With HSE06, we obtain for ordered Cd0.75Hg0.25S0.75Se0.25(010) (Cm) (4.2 Å film) a calculated smallest direct gap of 2.960 eV.

Calculations on a (10-11) film of Al (about 11 Å thick, with Cu for the outermost Al) with optB86b-vdW yield a density of states within about 0.2 eV of the Fermi level of 0.375 states/eV per atom.